Calculated properties

* amorphous SiO<sub>2</sub> bearing 4.1 OH groups per square nanometer, C atom (in a molecule with no bond to the surface; bonded to 4 C) of intact adsorbed dicobalt hexacarbonyl tert-butylacetylene, areal coverage of 0.69 per square nanometer: r²SCAN ΔSCF on r²SCAN+rVV10 geometries (remark: its lab check passed, but had no case like this; one small patch, and a learned potential made the glass; the surface is metastable, as it has a lower form) C 1s binding energy (referenced to the vacuum level of the adsorbate-free surface, calibrated to one measured line) 290.33 eV